According to LAK on r2SCAN geometries, an In atom (neighbours O at 2.11, 2.12, 2.14, 2.15 and 2.28 Å; nearest metal Ga at 3.15 Å; 4.41 Å from the defect) at an O vacancy (charge +1; the missing O was bonded to 1 In and 2 Ga; nearest metals Ga at 1.9 Å, Ga at 2.0 Å, In at 2.5 Å, In at 2.9 Å and Ga at 3.2 Å) in amorphous ternary oxide containing indium and gallium in a mole ratio of 1 to 1 (remark: a learned potential made the glass; it may ionize in a larger cell; this form is never the stable one in HSE06) has a s-orbital spin population in the atom's PAW sphere of 0.004 electrons, a np↑ − np↓ within the atomic PAW sphere of 0.002 electrons and a local d spin magnetization in the PAW sphere of 0.001 electrons.